Calculated properties

At the harmonic transition-state theory on r²SCAN+rVV10//rev-vdW-DF2 level, splitting of OCCHCO* into co-products CHCO* and CO* on the (0001) face of cobalt (remark: the same calculation in rev-vdW-DF2 missed its lab check on barriers) shows a log10 k_f(200 °C) in s⁻¹ of 8.6, a log10 k_f(300 °C) in s⁻¹ of 9.5, a log10 k_f(400 °C) in s⁻¹ of 10.1 and a log10 k_b (s⁻¹ per site, unit coverages) at 300 °C of 1.4.
At the r²SCAN+rVV10 level, a ferroelectric o-phase (Pca21) Hf₀.₅Zr₀.₅O₂ (001) layer between two grounded Ti-terminated TiC (111) contacts (8 cation planes thick, ordered alloy, rock-salt TiC strained to fit the film, abrupt single-domain model, polarization counted from cubic fluorite, planes counted from the interface that the polarization points away from) (remark: not checked against measurements; the film became distorted at an interface) shows a layer-resolved density of states at E_F for cation layer 1 of 0.17 per eV per cation, a layer-resolved density of states at E_F for cation layer 2 of 0.013 per eV per cation, a layer-resolved density of states at E_F for cation layer 3 of 0.0017 per eV per cation, a layer-resolved density of states at E_F for cation layer 4 of 0.00064 per eV per cation, a layer-resolved density of states at E_F for cation layer 5 of 0.0028 per eV per cation and a layer-resolved density of states at E_F for cation layer 6 of 0.030 per eV per cation.
At the r²SCAN + T-matrix and Boltzmann transport level, La on Si's site in 3C-SiC (F-43m) (charge -1, no free-carrier scattering, 1e20 defects/cm³) (remark: this method missed its lab check on dopants that give free carriers; the defect's scattering is probably a little low; may not be converged in the phonon mesh) shows a lattice thermal conductivity at 300 K with defect scattering from force-constant changes only of 223 W/m·K.
According to r²SCAN ΔSCF, a Zn atom (with a share of the trapped electrons; neighbours O at 1.92, 1.98 and 2.05 Å; nearest metal In at 2.58 Å; 2.47 Å from the defect) at interstitial H (charge -1; as a hydroxyl; nearest metals Zn at 2.4 Å, Zn at 2.5 Å, Ga at 2.5 Å, Ga at 2.8 Å and In at 3.2 Å) in amorphous In-Ga-Zn oxide (In:Ga:Zn = 1:1:4) (remark: not checked against measurements; a learned potential made the glass; it may ionize in a larger cell; metals trap two of the electrons, and in HSE06 such forms are almost never as stable as charge +1; includes a lasting rearrangement of the glass; without the cell's charged background, about 0.2 eV higher per unit of positive charge) has a XPS chemical shift ΔE_b of the Zn 2p level relative to its mean in the defect-free film of -0.18 eV.
At the transition-state theory on r²SCAN+rVV10 level, tricarbonyl(trimethylenemethane)ruthenium adsorbed on a full inhibitor layer of (dimethylamino)trimethylsilane (bound by SiMe3(NMe2) → SiC5H14N* + ½ H2; 1.9 per nm²), less one molecule per cell, on bare Ru(0001) (1.57 nm² cell, gas at 10 Pa) (remark: not checked against measurements; with estimated vibrations) shows a log10(equilibrium coverage) of the molecularly adsorbed species at 250 °C, as a fraction of sites and with reactions neglected of 0.0.
According to optB88-vdW//r²SCAN+rVV10, the reaction MoCl5 → MoCl5* (between the inhibitors) at a full inhibitor layer of butylamine (bound by BuNH2 → C4H10N* + ½ H2; 5.9 per nm²) on clean (110) facet of Mo (1.54 nm² supercell) (remark: not checked against measurements; the inhibitors move aside, over an unknown barrier) has a final-state energy with products adsorbed, relative to reactants at infinite separation of -2.87 eV.
According to PBE0-D3(BJ)//ωB97X-D3(BJ), the gas-phase dissociative electron attachment e⁻ + Ti(NMe2)3 → Ti(NMe2)2⁻ + NMe2 (remark: not checked against measurements) has a 0 K thermochemical limit for the reaction of 3.19 eV.
According to PBEsol, the band of the O-H stretch of OH bonded to three Al (7 modes per cell) on hydroxylated α-Al2O3(0001), with 5.1 terminal OH and 5.1 bridging OH per nm² (1.4 nm² cell) (remark: not checked against measurements; rough, from few k-points) has a total in-plane IR intensity per cell (both components added) of 1200 km/mol.